Calculated properties

Compound, Symmetry, System, Functional, Remark, Result
C2Ge6Si5Sn3, P1, "neutral H interstitial (H_{i}), 32-atom supercell, referenced to the pure elements", rev-vdW-DF2, doubtful: it includes the strain energy of another functional's geometry, formation energy E_f -0.80 eV
SrPt2CuSi2, P-3m1, "(10-10) surface, 3.6 Å film", HSEsol, -, theoretical Eg 0.00 eV